With DFT-r2SCAN, we obtain for a substitutional Hg impurity at the Al site (Hg(Al)) (site 1 of 2) in ordered In0.375Ga0.375Al0.25N (space group Cm) (1-in-4 replacement) a total magnetization of the cell of 1 Bohr magnetons and a largest local magnetic moment (spin contribution) of 0.237 Bohr magnetons.
With revPBE+D3(BJ), we obtain for a neutral missing Lu atom (v(Lu)) in LuF3 (space group P-3c1) (calculated in a cell of 24 atoms) a total magnetization of the cell of 3 Bohr magnetons and a largest local magnetic moment (spin contribution) of 0.565 Bohr magnetons.